BaSrSn2Se4 in P2/m
functional: LDA
ΔE_f: -1.20 eV atom⁻¹

As₂InSe₄Cl in C2/m
functional: r²SCAN
ΔE_f: -0.33 eV atom⁻¹

Sc3InGa2Al4Sb10 in C2
functional: HSE06
ΔE_f: -0.34 eV atom⁻¹

Rh₅Pt in Cmmm
functional: r2SCAN+rVV10
ΔE_f: -0.02 eV atom⁻¹

Ca₂LiIn₃Al₄ in P-4m2
functional: r²SCAN
ΔE_f: -0.26 eV atom⁻¹

ZnCdGe₂P₃As in P1
functional: PBEsol
ΔE_f: -0.12 eV atom⁻¹

C₄H₃IN₂ in Pnma
functional: r2SCAN+D3(BJ)
remark: doubtful: it includes the strain energy of another functional's geometry
ΔE_f: 0.03 eV atom⁻¹

In₄GaAs₅ in I-4
functional: PET-OMat-S (machine-learned potential)
ΔE_f: -0.25 eV atom⁻¹